Simulation summary

compound & space group & measured & method & result \\
\hline
SnO & Cmcm & SnO (P4/nmm): formation enthalpy -285 kJ/mol (298 K) & r2SCAN+rVV10 & formation energy per atom -1.2 eV atom⁻¹ \\
Sr3AlSb3 & Cmce & - & DFT-LDA & G-modulus 21 GPa; elastic modulus (E) 53 GPa \\